Simulation summary

## Cu6In2N (Fm-3m)
PBEsol results
bulk modulus: 134 GPa

## RuCuAl6 (Fm-3m, No. 225)
PET-OMAD-S (machine-learned potential) results
shear modulus (Hill average): 42.55 GPa
Young's modulus (Hill average): 115.0 GPa
elastic constant C11: 189.2 GPa
elastic constant C12: 98.20 GPa
elastic constant C44: 40.67 GPa
Poisson's ratio (Hill average): 0.351